1. amorphous oxide of In and Zn in the atomic ratio 2:1, O atom (neighbours In at 2.08 Å (which has 5 O), In at 2.09 Å (5 O), In at 2.13 Å (5 O); 2.63 Å from the defect) at an O vacancy holding one H (charge +1; as H on metal; the missing O was bonded to 3 In and 1 Zn; nearest metals In at 2.1 Å, In at 2.2 Å, In at 2.5 Å, Zn at 2.7 Å and In at 3.6 Å): LAK ΔSCF on r²SCAN geometries (remark: not checked against measurements; a learned potential made the glass; includes a lasting rearrangement of the glass; without the cell's charged background, about 0.2 eV higher per unit of positive charge) core-level O 1s binding-energy shift (relative to its element's mean in the defect-free film) -0.06 eV
2. a-In–Ga–Zn–O with cation ratio In:Ga:Zn = 3:1:1, O atom (neighbours Zn at 1.91 Å (which has 4 O), Zn at 1.97 Å (3 O), In at 2.04 Å (4 O); 2.39 Å from the defect) at an O vacancy (charge 0; the missing O was bonded to 2 In and 2 Zn; nearest metals Zn at 1.6 Å, Zn at 1.8 Å, In at 1.8 Å, In at 2.5 Å and Zn at 3.7 Å): LAK ΔSCF on r²SCAN geometries (remark: not checked against measurements; a learned potential made the glass) core-level O 1s binding-energy shift (relative to its element's mean in the defect-free film) -0.45 eV
3. amorphous oxide of Ga and Zn in the atomic ratio 2:1, hydroxyl's O at interstitial H (charge -1; with two electrons trapped on metals): LAK ΔSCF on r²SCAN geometries (remark: a learned potential made the glass; without the cell's charged background, about 0.2 eV higher per unit of positive charge; some sites may ionize in a larger cell; some sites aren't minima in HSE06; most sites include a lasting rearrangement of the glass) core-level O 1s binding-energy shift (relative to its element's mean in the defect-free film, mean over 34 sites) 1.03 eV, core-level O 1s binding-energy shift (relative to its element's mean in the defect-free film, lowest of 34 sites) -0.02 eV, core-level O 1s binding-energy shift (relative to its element's mean in the defect-free film, highest of 34 sites) 1.97 eV, core-level O 1s binding-energy shift (relative to its element's mean in the defect-free film, mean over the 9 sites where it's bonded to 2 Ga) 1.23 eV, core-level O 1s binding-energy shift (relative to its element's mean in the defect-free film, mean over the 7 sites where it's bonded to 1 Ga and 1 Zn) 0.87 eV, core-level O 1s binding-energy shift (relative to its element's mean in the defect-free film, mean over the 10 sites where it's bonded to 1 Ga and 2 Zn) 1.23 eV
4. Al2O3 on Al0.25Ga0.75N(0001), O atom (bonded to 1 Ga at 1.85 Å and 2 Al at 1.85 to 1.89 Å; 2.9 Å from the defect's centre; 0.9 Å into the amorphous Al2O3 from the interface at the Ga face (0001) of Al0.25Ga0.75N) at an N vacancy with added F (charge +2; 1.4 Å into the Al0.25Ga0.75N from the interface at the Ga face (0001) of Al0.25Ga0.75N) in a stack: PBEsol ΔSCF on HSE06 geometries (remark: atoms' shifts narrowly missed their lab check; one small model of the interface; the glass has partly ordered) core-level O 1s binding-energy shift (relative to the same atom without the defect) 1.08 eV, initial-state part of the O 1s shift (relative to the same atom without the defect) 1.17 eV, final-state (screening) part of the O 1s shift (relative to the same atom without the defect) -0.09 eV
5. amorphous oxide of In and Zn in the atomic ratio 1:2, O atom (neighbours Zn at 1.94 Å (which has 4 O), Zn at 1.95 Å (4 O), Zn at 2.06 Å (4 O), In at 2.07 Å (5 O)), quenched, defect-free, sample ID 6: LAK ΔSCF on r²SCAN geometries (remark: not checked against measurements; a learned potential made the glass) core-level O 1s binding-energy shift (relative to its element's mean in the defect-free film) 0.16 eV
6. SiO₂ on the polar planes of GaN, added O atom (bonded to 1 N at 1.49 Å and 1 Ga at 1.79 Å with an angle of 95°; 0.2 Å into the amorphous SiO2 from the interface at the Ga face (0001) of GaN) at a Ga dangling bond (backed by three N) with added O (charge +1; 0.3 Å into the GaN from the interface at the Ga face (0001) of GaN) in a stack: PBEsol ΔSCF on HSE06 geometries (remark: atoms' shifts narrowly missed their lab check; one small model of the interface) core-level O 1s binding-energy shift (relative to the mean line inside the amorphous SiO2 without the defect) 0.33 eV, initial-state part of the O 1s shift (relative to the mean line inside the amorphous SiO2 without the defect) 2.02 eV, final-state (screening) part of the O 1s shift (relative to the mean line inside the amorphous SiO2 without the defect) -1.69 eV
7. Co(0001) (clean surface), O atom (bonded to H and C, and to Co of the surface) of intact adsorbed CF3COOH, adsorbed at a surface density of 1.19 × 10¹⁴ per cm²: PBEsol ΔSCF on r²SCAN+rVV10 geometries (remark: not checked against measurements) core-level O 1s binding-energy shift (relative to O bonded to H and C in gaseous CF3COOH, after adding the adsorbate-free surface's work function) -3.10 eV
8. Ir(111) with a quarter monolayer of O adsorbed at fcc hollows in a (2×2) pattern, O atom (bonded to H and C, and to Ir of the surface; donating an H bond to O) of intact adsorbed tBuOH, adsorbed at a surface density of 0.98 × 10¹⁴ per cm²: PBEsol ΔSCF on r²SCAN+rVV10 geometries (remark: not checked against measurements) core-level O 1s binding-energy shift (relative to O bonded to H and C in gaseous tBuOH, after adding the adsorbate-free surface's work function) -0.28 eV
9. HfO₂/SiO₂ (La-doped) on Si(001), O atom (bonded to 2 Hf at 2.00 to 2.01 Å and 1 La at 2.32 Å; 4.9 Å from the defect's centre; 2.3 Å into the amorphous HfO2 from the SiO2/HfO2 interface nearest the channel's upper face) at an O vacancy with added H (charge +1; at the SiO2/HfO2 interface nearest the channel's upper face) in a stack: PBEsol ΔSCF on HSE06 geometries (remark: atoms' shifts narrowly missed their lab check; one small model of the interface; includes a wider rearrangement of the stack; atoms move off their sites; includes this model's interface dipole) core-level O 1s binding-energy shift (relative to the mean line inside the amorphous SiO2 on the channel's upper face without the defect) -2.25 eV, initial-state part of the O 1s shift (relative to the mean line inside the amorphous SiO2 on the channel's upper face without the defect) -0.98 eV, final-state (screening) part of the O 1s shift (relative to the mean line inside the amorphous SiO2 on the channel's upper face without the defect) -1.27 eV
10. BN (F-43m), Mg on B's site next to O on N's site, charge 0, atom: O with 3 B at 1.58 Å and 1 Mg at 1.81 Å, part of the defect: PBEsol ΔSCF on r²SCAN geometries (remark: such values missed their lab check) core-level O 1s binding-energy shift (relative to O on N's site at charge +1) -1.00 eV
11. zinc-blende AlAs, defect pair of a Be-for-Al substitution and an O-for-As substitution, charge 0, atom: O with 3 Al at 1.92 Å, part of the defect: r²SCAN ΔSCF (remark: such values missed their lab check; one k-point can split like atoms by about 0.3 eV) core-level O 1s binding-energy shift (relative to O on As's site at charge +1) -0.27 eV, initial-state part of the O 1s shift (relative to O on As's site at charge +1) -0.34 eV, final-state (screening) part of the O 1s shift (relative to O on As's site at charge +1) 0.07 eV
12. β-Ga₂O₃, defect pair of a Zn-for-Ga substitution and a Ga self-interstitial, charge +2, on the Ga site with 4 O at 1.84 to 1.87 Å, atom: O with 3 Ga at 1.87 to 2.18 Å and 1 Zn at 2.00 Å, 2.0 Å from the defect: HSE06 ΔSCF on r²SCAN geometries (remark: such values missed their lab check) core-level O 1s binding-energy shift (relative to the same site in the perfect crystal) 0.93 eV, core-level O 1s binding-energy shift (relative to the mean over O's sites in the perfect crystal) 0.70 eV
13. amorphous SiO2 on amorphous InGaZnO4 (model 2), O atom (bonded to 1 N at 1.45 Å, 1 Ga at 1.97 Å and 1 In at 2.13 Å; bonded to the added N; 1.6 Å into the amorphous InGaZnO4 from the interface) at an O vacancy with added N (charge +1; 2.2 Å into the amorphous InGaZnO4 from the interface) in a stack: PBEsol ΔSCF on HSE06 geometries (remark: atoms' shifts narrowly missed their lab check; one small model of the interface; includes a wider rearrangement of the stack; atoms move off their sites) core-level O 1s binding-energy shift (relative to the mean line inside the amorphous InGaZnO4 without the defect) 1.34 eV, initial-state part of the O 1s shift (relative to the mean line inside the amorphous InGaZnO4 without the defect) 0.98 eV, final-state (screening) part of the O 1s shift (relative to the mean line inside the amorphous InGaZnO4 without the defect) 0.36 eV
14. Al₂O₃/4H-SiC(0001), O atom (bonded to 2 Al at 1.74 to 1.79 Å with an angle of 116°; 3.2 Å from the defect's centre; 3.1 Å into the amorphous Al2O3 from the interface at the Si face (0001) of 4H-SiC) at an O vacancy (charge 0; 2.9 Å into the amorphous Al2O3 from the interface at the Si face (0001) of 4H-SiC) in a stack: PBEsol ΔSCF on HSE06 geometries (remark: atoms' shifts narrowly missed their lab check; one small model of the interface) core-level O 1s binding-energy shift (relative to the mean line inside the amorphous Al2O3 without the defect) -1.37 eV, initial-state part of the O 1s shift (relative to the mean line inside the amorphous Al2O3 without the defect) -0.80 eV, final-state (screening) part of the O 1s shift (relative to the mean line inside the amorphous Al2O3 without the defect) -0.57 eV
15. a-In–Ga–Zn–O with cation ratio In:Ga:Zn = 2:3:1, O atom (neighbours Ga at 1.84 Å (which has 4 O), Ga at 2.06 Å (5 O), In at 2.38 Å (6 O), In at 2.45 Å (6 O); 2.3 Å from the defect) at an O vacancy with one H 5.5 Å away (charge +1; as H on metal; the missing O was bonded to 1 In and 2 Ga; the metals nearest to the vacant site are Ga at 1.8 Å, Ga at 2.1 Å, In at 2.3 Å, Ga at 2.8 Å and Ga at 3.3 Å): r²SCAN ΔSCF (remark: not checked against measurements; a learned potential made the glass; without the cell's charged background, about 0.2 eV higher per unit of positive charge) core-level O 1s binding-energy shift (relative to its element's mean in the defect-free film) -0.03 eV
16. zinc-blende AsGa, defect pair of a Cu-for-Ga substitution and an O-for-As substitution, charge -1, atom: O with 3 Ga at 2.01 Å, part of the defect: PBEsol ΔSCF on r²SCAN geometries (remark: such values missed their lab check; one k-point can split like atoms by about 0.3 eV; less sure, as charge may have moved towards the hole) core-level O 1s binding-energy shift (relative to O on As's site at charge +1) -0.40 eV
17. amorphous oxide of Ga and Zn in the atomic ratio 1:1, O atom (neighbours Ga at 1.87 Å (which has 3 O), Zn at 1.91 Å (4 O), Zn at 1.96 Å (4 O); 2.74 Å from the defect) at an O vacancy holding one H (charge -1; as H on metal; the missing O was bonded to 2 Ga and 1 Zn; nearest metals Zn at 1.7 Å, Ga at 1.7 Å, Ga at 2.1 Å, Zn at 3.4 Å and Ga at 3.5 Å): LAK ΔSCF on r²SCAN geometries (remark: not checked against measurements; a learned potential made the glass; metals trap two of the electrons; without the cell's charged background, about 0.2 eV higher per unit of positive charge) core-level O 1s binding-energy shift (relative to its element's mean in the defect-free film) -0.83 eV
18. monoclinic HfO2 (P21/c), interstitial Co, charge -1, atom: O with 1 Co at 1.88 Å and 3 Hf at 2.07 to 2.18 Å, 1.9 Å from the defect: HSE06 ΔSCF on r²SCAN geometries (remark: such values missed their lab check) core-level O 1s binding-energy shift (relative to the same site in the perfect crystal) 0.44 eV, core-level O 1s binding-energy shift (relative to the mean over O's sites in the perfect crystal) 0.18 eV
19. a-In–Ga–Zn–O with cation ratio In:Ga:Zn = 1:4:1, O atom (of a hydroxyl; neighbours Zn at 2.01 Å (which has 4 O), In at 2.16 Å (5 O); H at 0.966 Å; 0.97 Å from the defect) at interstitial H (charge -1; as a hydroxyl; nearest metals Zn at 2.7 Å, In at 2.7 Å, In at 3.1 Å, Zn at 3.2 Å and Ga at 3.3 Å): LAK ΔSCF on r²SCAN geometries (remark: a learned potential made the glass; metals trap two of the electrons, and in HSE06 such forms are almost never as stable as charge +1; without the cell's charged background, about 0.2 eV higher per unit of positive charge) core-level O 1s binding-energy shift (relative to its element's mean in the defect-free film) 0.68 eV
20. Mo(110)/m-HfO₂(010)/Mo(110) stack with 5.6 extra O atoms per nm², O atom (bonded to 1 Hf at 1.97 Å and 2 Mo at 2.00 to 2.08 Å; 4.1 Å from the defect's centre; 1.2 Å outside the electrode's outer plane) at Al on Hf's site (3.3 Å into the monoclinic HfO2(010) from the electrode's outer plane) in a stack: r²SCAN ΔSCF (remark: atoms' shifts narrowly missed their lab check; one small model of the interface; atoms move off their sites; the shift's zero is unsure by a few tenths of an eV) core-level O 1s binding-energy shift (relative to the mean line 3 to 5.5 Å from the metal in the monoclinic HfO2(010) without the defect) -0.22 eV
21. α-cristobalite SiO2(101) with 4.9 single silanols per nm², O atom (in C5H15N2O3Sn; bonded to 2 O) of the adsorbed product of the step O-SnMe(NMe2)2* + O3 → O-Sn(NMe2)2(OOOMe)* (earlier: SnMe(NMe2)3 binds at O-H and loses NMe2 as HNMe2), coverage 0.61 per nm²: r²SCAN ΔSCF on r²SCAN+rVV10 geometries (remark: not checked against measurements; the product may have lower forms; less sure, as electrons probably drifted into a level that the hole pulls down) core-level O 1s binding-energy shift (relative to O bonded to 2 O in gaseous O3) -6.69 eV, final-state (screening) part of the O 1s shift (relative to O bonded to 2 O in gaseous O3) -2.30 eV
22. bare β-Si₃N₄ (10-10) surface, O atom (bonded to C) of intact adsorbed CO, adsorbed at a surface density of 0.76 × 10¹⁴ per cm²: PBEsol ΔSCF on r²SCAN+rVV10 geometries (remark: not checked against measurements; a bond of the surface opens; less sure, as electrons probably drifted into a level that the hole pulls down) core-level O 1s binding-energy shift (relative to O bonded to C in gaseous CO) -5.66 eV
23. Al₂O₃/Si(001), O atom (bonded to 1 H at 0.98 Å and 2 Al at 1.86 to 1.93 Å; bonded to the added H; 2.3 Å into the amorphous Al2O3 from the interface) at an O vacancy with added 2 H (charge +2; 1.0 Å into the amorphous Al2O3 from the interface) in a stack: r²SCAN ΔSCF on HSE06 geometries (remark: atoms' shifts narrowly missed their lab check; one small model of the interface; includes a wider rearrangement of the stack; the passivant doesn't stay bonded at the defect) core-level O 1s binding-energy shift (relative to the mean line inside the amorphous Al2O3 without the defect) 2.05 eV
24. bare cubic TaN(100), distorted, O atom (bonded to H and C, and to Ta of the surface) of intact adsorbed EtCOOH, coverage 0.65 per nm²: RPBE ΔSCF on r²SCAN+rVV10 geometries (remark: not checked against measurements; the thin slab distorts; the surface is metastable, as it has a lower form; the slab is probably too thin, so it may be 0.4 eV off; at best metastable, as a reacted form is lower) core-level O 1s binding-energy shift (relative to O bonded to H and C in gaseous EtCOOH, after adding the adsorbate-free surface's work function) -3.09 eV
25. HfO₄Si (I4₁/amd), defect pair of a P-for-Si substitution and a Ti-for-Hf substitution, charge +1, atom: O with 1 P at 1.53 Å, 1 Hf at 2.18 Å and 1 Ti at 2.43 Å, 1.5 Å from the defect: PBEsol ΔSCF on r²SCAN geometries (remark: such values missed their lab check) core-level O 1s binding-energy shift (relative to the perfect crystal) 1.03 eV
26. ZrO₂ on Al₂O₃ (both amorphous), O atom (bonded to 3 Al at 1.76 to 1.90 Å; 2.6 Å from the defect's centre; 3.0 Å into the amorphous Al2O3 from the interface) at interstitial H (charge -1; 3.1 Å into the amorphous Al2O3 from the interface) in a stack: PBEsol ΔSCF on HSE06 geometries (remark: atoms' shifts narrowly missed their lab check; one small model of the interface; includes a wider rearrangement of the stack) core-level O 1s binding-energy shift (relative to the same atom without the defect) -0.63 eV, initial-state part of the O 1s shift (relative to the same atom without the defect) -0.62 eV, final-state (screening) part of the O 1s shift (relative to the same atom without the defect) -0.01 eV
27. Hf₀.₅Zr₀.₅O₂/SiO₂ gate stack on Si(001), O atom (bonded to 1 Si at 1.65 Å, 1 Hf at 2.12 Å and 1 Zr at 2.43 Å; 4.7 Å from the defect's centre; 0.8 Å into the amorphous SiO2 from the SiO2/Hf0.5Zr0.5O2 interface nearest the channel's lower face) at interstitial H (charge +1; 1.2 Å into the amorphous SiO2 from the SiO2/Hf0.5Zr0.5O2 interface nearest the channel's lower face) in a stack: PBEsol ΔSCF on HSE06 geometries (remark: atoms' shifts narrowly missed their lab check; one small model of the interface; a final state kept from drawing electrons into an empty level) core-level O 1s binding-energy shift (relative to the mean line inside the amorphous SiO2 on the channel's upper face without the defect) -0.42 eV, initial-state part of the O 1s shift (relative to the mean line inside the amorphous SiO2 on the channel's upper face without the defect) 0.25 eV, final-state (screening) part of the O 1s shift (relative to the mean line inside the amorphous SiO2 on the channel's upper face without the defect) -0.67 eV
28. amorphous In-Ga-Zn oxide (In:Ga:Zn = 1:3:6), random atom, defect-free: LAK ΔSCF on r²SCAN geometries (remark: not checked against measurements; a learned potential made the glass) core-level O 1s binding-energy shift (relative to its element's mean in the defect-free film, mean over 64 sites) -0.04 eV, core-level O 1s binding-energy shift (relative to its element's mean in the defect-free film, lowest of 64 sites) -1.22 eV, core-level O 1s binding-energy shift (relative to its element's mean in the defect-free film, highest of 64 sites) 1.30 eV, scatter (1σ) of the core-level O 1s binding-energy shift (over 64 sites) 0.46 eV, core-level O 1s binding-energy shift (relative to its element's mean in the defect-free film, mean over the 8 sites where it's bonded to 2 Ga and 1 Zn) 0.43 eV, core-level O 1s binding-energy shift (relative to its element's mean in the defect-free film, mean over the 3 sites where it's bonded to 2 Ga and 2 Zn) 0.66 eV
29. bixbyite In₂O₃ (Ia-3), defect pair of a Ga-for-In substitution and a Zn-for-In substitution, charge -1, on the In site with 6 O at 2.18 Å and the In site with 6 O at 2.13 to 2.23 Å, atom: O with 1 Ga at 1.99 Å, 2 In at 2.12 to 2.19 Å and 1 Zn at 2.30 Å, 2.0 Å from the defect: HSE06 ΔSCF on r²SCAN geometries (remark: such values missed their lab check) core-level O 1s binding-energy shift (relative to the perfect crystal) -0.79 eV
30. HfO₂/SiO₂ on strained Si₀.₅Ge₀.₅(001) with the in-plane lattice constant of Si, O atom (bonded to 2 Si at 1.65 to 1.66 Å with an angle of 139°; 2.3 Å from the defect's centre; 0.1 Å into the Si0.5Ge0.5 from the Si0.5Ge0.5/SiO2 interface at the channel's upper face) at a Si dangling bond (backed by one Ge, one O and one Si) with added Cl (charge 0; 0.2 Å into the Si0.5Ge0.5 from the Si0.5Ge0.5/SiO2 interface at the channel's upper face) in a stack: r²SCAN ΔSCF on HSE06 geometries (remark: atoms' shifts narrowly missed their lab check; one small model of the interface; the alloy is an ordered stand-in) core-level O 1s binding-energy shift (relative to the same atom without the defect) 0.15 eV
31. hydroxylated h-La₂O₃(0001) with 10.0 OH nm⁻², O atom (in HO2; bonded to H and O, and to La of the surface; donating an H bond to O) of the adsorbed product of the step OH* + H2O2 → OOH* + H2O, adsorbed at a surface density of 0.83 × 10¹⁴ per cm²: PBEsol ΔSCF on r²SCAN+rVV10 geometries (remark: its lab check passed, but had no case like this; one of several forms of this termination; the surface is metastable, as it has a lower form; the substrate's O line converged slowly; the product may have lower forms; a little less sure, as it converged slowly) core-level O 1s binding-energy shift (relative to the substrate's own line) 4.19 eV
32. zircon (O₄SiZr), defect pair of a P-for-Si substitution and a H interstitial, charge -2, atom: O with 2 Zr at 1.93 to 2.04 Å, 2.1 Å from the defect: HSE06 ΔSCF on r²SCAN geometries (remark: such values missed their lab check) core-level O 1s binding-energy shift (relative to the perfect crystal) -2.74 eV